DFT results

Crystal; Symmetry; Case; Functional; Remark; Result
4H-silicon carbide; P6₃mc; vanadium incorporated on the Si sublattice next to interstitial C, 4H polytype, charge 0, spin 1/2, on the quasi-cubic site of Si, about Cs symmetry, nucleus: C with 3 Si at 1.85 to 1.86 Å and 1 V at 1.97 Å, 1.97 Å from the atom with the most spin, mean of 2 alike; r2SCAN on HSE06 geometries; in a test radical the isotropic part was over 25% off the all-electron value; "¹³C isotropic hyperfine parameter a_iso -7.35 MHz; dipolar part of the ¹³C hyperfine interaction, (A∥ − A_iso)/2 2.18 MHz"
C; Fd-3m; Ag on C's site, charge 0, spin 3/2, about Td symmetry, nucleus: C with 4 C at 1.52 to 1.54 Å, 5.06 Å from the atom with the most spin, mean of 12 alike; PBEsol on HSE06 geometries; -; "¹³C isotropic hyperfine parameter a_iso 2.11 MHz; dipolar part of the ¹³C hyperfine interaction, (A∥ − A_iso)/2 0.48 MHz; Voronoi spin population of the atom 0.009 electrons"